## Ge1 Hf1 O4 (space group #65)
DFT-PBEsol results
remark: without LO-TO splitting
highest zone-center phonon: 800 cm-1

## Ti3 W5 (space group #229)
r2SCAN+D3(BJ)-ATM results
density of states within about 0.2 eV of the Fermi level: 1.253 states/eV per atom

## Cu3 Nb2 (space group #129)
MS-PBEl results
refractive index at 193 nm: 1.257
extinction coefficient at 193 nm: 2.257

## Ni2 Ru5 Si4 (space group #156), with the lattice vectors of Ru5Ni2Ge4
DFT-r2SCAN results
calculated band gap: 0.00 eV

## Cu3 Ti1 (space group #221)
EAM (force field) results
volume: 13.2 Å³/atom

## Ga1 La2 Te1 (space group #123)
AM05 results
formation energy: -0.99 eV/atom

## Mg1 O6 Sc2 Si1 (space group #187)
SevenNet-0 (machine-learned potential) results
elastic constant C44: 100.7 GPa
Poisson's ratio (Hill average): 0.387

## C6 Mo1 Si4 Zr1 (space group #25)
MACE-MPA-0 (machine-learned potential) results
lowest optical phonon at the zone centre (negative if imaginary): 31.93 cm⁻¹